Calculated properties

r2SCAN+rVV10 predicts that Co4CuSe8 (space group F-43m) has a density of states within about 0.4 eV of the Fermi level of 0.509 states/eV per atom.
r2SCAN+SOC predicts that a neutral molybdenum vacancy (V_Mo) (6-fold site) in Mo9NiSi6 (space group C2) (supercell size: 32 atoms) has a density of states within about 0.4 eV of the Fermi level of 0.520 states/eV per atom.
r2SCAN+rVV10 gives neutral antisite cobalt on the copper sublattice (Co_Cu) in Co7Cu (space group Fm-3m) (supercell size: 32 atoms) a density of states within about 0.4 eV of the Fermi level of 0.828 states/eV per atom, a spin polarisation near the Fermi level of -69.26 %, a net spin moment of the cell of 53.17 μB and a largest spin moment on one atom of 1.929 μB.
HSE06 predicts that cubic BaFeO3 (space group Pm-3m) has a density of states within about 0.4 eV of the Fermi level of 0.083 states/eV per atom and a largest spin moment on one atom of 3.668 μB.